Computed values

Calculations on the reaction Hf(N(CH3)2)3N* → Hf(N(CH3)2)3* + N* on Hf/N-terminated HfN(100) with rev-vdW-DF2 yield a Hf-N distance in the transition state (breaking bond) of 2.89 Å, a magnitude of the transition state's imaginary frequency (rigid slab) of 70 cm-1, a net Bader charge on the adsorbate in the transition state of -1.58 e and a zero-point correction to the forward barrier of -0.05 eV.